Calculated properties

r²SCAN run on RaSiSe3 (Pnma) finished: volume = 29.6 Å³/atom